Within PBEsol+SOC, an inverse Heusler Fe2CoSi(110) slab (d_slab = 3.9 Å) is found to have a WF of 4.91 eV.
Within BEEF-vdW, Pd2Au16In9 [Cm] (middle pair) (remark: doubtful: it includes the strain energy of another functional's geometry) is found to have an energy change ΔE on forming the pair from isolated defects of -0.077 eV.
Zr4AgAu3Zn8 [Imm2] was studied in PBEsol, where its formation energy per atom equals -0.36 eV/atom.
Within PBEsol, platinum on the magnesium site (PtMg) (site 1 of 2) in clinopyroxene MgGeO3 (substituted fraction x = 1/8) is found to have a computed energy gap between occupied and unoccupied states of 0.417 eV.
Within N12-SX, a Na3LiWO5(100) slab [P-1] (d_slab = 10.4 Å) is found to have a computed E_g^dir of 3.365 eV.
Ga substituting for Al in WFe2Al [P4/mmm] (1 in 8) was studied in SevenNet-0 (machine-learned potential), where its substitutional energy equals 0.57 eV.
Within rSCAN, phosphorus on the nitrogen site (P(N)) (site 1 of 7) in Ta2Nb3V2N7 [P3m1] (doped with 14.3% phosphorus) is found to have a computed energy gap between occupied and unoccupied states of 0.000 eV.
Within AM05, P substituting for S (site 1 of 2) in GaAlS3 [R32] (1 in 24) is found to have a net spin magnetic moment per cell of 0.998 Bohr magnetons and a largest local spin magnetic moment μ_spin of 0.242 Bohr magnetons.